Task: estimate the MACE-MPA-0 (machine-learned potential) result for HgCuSTe (P-4m2).
Answer: minimum optical phonon frequency ω_min at the Γ point (imaginary modes negative) 15.31 cm^-1

Q: What does PBEsol give for cubic K3Bi ([110] axis strained uniaxially by -1%)?
A: The minimum optical phonon frequency ω_min at the Γ point (imaginary modes negative) is 55.08 cm^-1.